Computed values

Compound, Functional, Remark, Result
L-Mg2NF (101)/tetragonal CuGaSe2 (110) interface, r²SCAN+rVV10, -, work of separation 0.990 J/m²; shortest distance across 1.97 Å; interface dipole -2.61 eV
"P63/mmc TaS2(0001) on Pm-3m ScF3(100), fit 2", r²SCAN+rVV10, this method failed a lab check: work of separation, work of separation 0.145 J/m²
"monoclinic HfZrO4 (001) [ferroelectric hafnia (100)]/monoclinic TaON (100) interface, fit 2", r²SCAN+rVV10, -, work of separation 2.95 J/m²; shortest distance across 1.97 Å; interface dipole -0.141 eV
hexagonal C (0001)/hexagonal WC (11-20) interface, r²SCAN+rVV10, -, work of separation 0.584 J/m²; shortest distance across 2.56 Å; contact potential -0.422 eV
"fcc Cu (110)/rhombohedral KYS2 (10-14) interface, fit 2", r²SCAN+rVV10, this method failed a lab check: work of separation, work of separation 0.916 J/m²
"orthorhombic Ca3SiO (001)/cubic Si (110) interface, fit 2", r²SCAN+rVV10, -, work of separation 1.83 J/m²; shortest distance across 2.23 Å; interface dipole -2.72 eV
hexagonal Ta2AlC (0001)/cubic ZrC (100) interface, r²SCAN+rVV10, -, work of separation 3.81 J/m²; shortest distance across 2.22 Å; contact potential 1.07 eV
cubic YP (100)/hcp Er (10-10) interface, r²SCAN+rVV10, -, work of separation 1.71 J/m²; shortest distance across 2.66 Å; contact potential 0.511 eV
P6/mmm YB2(10-11) on Fm-3m TiC(100), r²SCAN+rVV10, -, work of separation 2.64 J/m²; shortest distance across 1.66 Å; contact potential -1.30 eV
NaCl-type TbAs (100)/α-BaCu2Se2 (100) interface, r²SCAN+rVV10, this method failed a lab check: work of separation, work of separation 1.36 J/m²
Ag(111) on TaN-ended TaN(0001) (ε-TaN structure), r²SCAN+rVV10, -, work of separation 1.51 J/m²; work of adhesion (at most twice the metal's surface energy) 1.51 J/m²; contact angle 77.2 degrees; spacing 2.38 Å
hexagonal YCu5 (10-10)/trigonal ZrTe2 (0001) interface, r²SCAN+rVV10, -, work of separation 1.49 J/m²; shortest distance across 2.59 Å; contact potential -1.58 eV
rhombohedral Bi2Te3 (0001)/cubic BaO (100) interface, r²SCAN+rVV10, -, work of separation 0.372 J/m²; shortest distance across 3.35 Å; interface dipole 1.36 eV
"I4/mcm RbN3(112) on Pnnm FeSe2(010), fit 2", r²SCAN+rVV10, -, work of separation 0.720 J/m²; shortest distance across 1.98 Å; interface dipole -1.75 eV
"WC-type ZrTe (10-10)/orthorhombic Ti9Se2 (010) interface, fit 2", r²SCAN+rVV10, -, work of separation 0.905 J/m²; shortest distance across 2.73 Å; contact potential 0.622 eV
Pb(001) on Ti-ended Ti2SnC(0001) (211 MAX structure), r²SCAN+rVV10, -, work of separation 2.60 J/m²; work of adhesion (at most twice the metal's surface energy) 0.933 J/m²; contact angle 0 degrees; spacing 2.38 Å
D019 Ti3Al (10-10)/monoclinic Li3TaO4 (001) interface, r²SCAN+rVV10, this method failed a lab check: work of separation, work of separation 2.34 J/m²
cubic BaSe (100)/cubic AgBr (100) interface, r²SCAN+rVV10, -, work of separation 0.707 J/m²; shortest distance across 2.60 Å; interface dipole -1.87 eV
cubic Na2S (111)/orthorhombic SrSi6N8 (010) interface, r²SCAN+rVV10, -, work of separation 0.816 J/m²; shortest distance across 2.24 Å; interface dipole -2.82 eV
orthorhombic ScGe (111)/cubic ScPtSb (110) interface, r²SCAN+rVV10, this method failed a lab check: work of separation, work of separation 1.80 J/m²
face-centered cubic Au (111)/triclinic Ca2V2O7 (001) interface, r²SCAN+rVV10, this method failed a lab check: work of separation, work of separation 0.650 J/m²
"trigonal NiTe2 (0001)/orthorhombic CaAg (001) interface, fit 2", r²SCAN+rVV10, -, work of separation 1.50 J/m²; shortest distance across 2.82 Å; contact potential 1.53 eV
tetragonal Ta2Si (101)/A15 W (100) interface, r²SCAN+rVV10, -, work of separation 5.52 J/m²; shortest distance across 2.44 Å; contact potential -1.05 eV
orthorhombic AlInN2 (010) [wurtzite (10-10)]/orthorhombic BiTaO4 (010) interface, r²SCAN+rVV10, -, work of separation 1.10 J/m²; shortest distance across 2.21 Å; interface dipole 0.470 eV
hexagonal Nb4AlC3 (0001)/hexagonal WC (10-11) interface, r²SCAN+rVV10, -, work of separation 5.07 J/m²; shortest distance across 2.37 Å; contact potential 0.427 eV
"3C-Ag (100)/tetragonal Nb3Si (100) interface, fit 3", r²SCAN+rVV10, -, work of separation 2.49 J/m²; shortest distance across 2.51 Å; contact potential 0.556 eV
hexagonal BaAgSb (0001)/hexagonal MoTe2 (0001) interface, r²SCAN+rVV10, -, work of separation 0.559 J/m²; shortest distance across 3.44 Å; interface dipole -2.29 eV
"face-centered cubic Au (111)/cubic Laves phase LuIr2 (111) interface, fit 2", r²SCAN+rVV10, -, work of separation 3.44 J/m²; shortest distance across 2.70 Å; contact potential 1.20 eV
"cubic ThO2 (111)/cubic GaAs (111)B interface, fit 2", r²SCAN+rVV10, -, work of separation 0.971 J/m²; shortest distance across 1.81 Å; interface dipole -0.809 eV
Im-3m Mo(110) on P21212 Pd7Se4(110), r²SCAN+rVV10, -, work of separation 3.63 J/m²; shortest distance across 2.52 Å
Fm-3m NiSi2(110) on P4/nmm WO3(001), r²SCAN+rVV10, this method failed a lab check: work of separation, work of separation 1.17 J/m²
hexagonal V2AlC (0001)/3C-Ag (111) interface, r²SCAN+rVV10, -, work of separation 3.56 J/m²; shortest distance across 2.83 Å; contact potential 0.419 eV